formula & space group & theory & bulk modulus [GPa] \\
\hline
ordered Ge$_{0.75}$Si$_{0.25}$O$_{2}$ & Cmmm & r2SCAN & 266 \\